Simulation summary

Within CCSD(T) with measured sublimation enthalpies and rev-vdW-DF2's formation energy of the solid, the reaction MoI4(g) + 4 SiH3Cl(g) → MoSi2(s) + 2 SiCl2(g) + 6 H2(g) + 2 I2(g), per MoI4 consumed is found to have an enthalpy of reaction at 298 K of 1.42 eV.
Within ωB97M-V with measured sublimation enthalpies and rev-vdW-DF2's formation energy of the solid, Mo5Si3 deposition via 5 Mo(CO)6(g) + 9 SiH2Cl2(g) → Mo5Si3(s) + 6 SiHCl3(g) + 30 CO(g) + 6 H2(g) (remark: this method missed its lab check) is found to have an enthalpy of reaction at 298 K of 7.01 eV.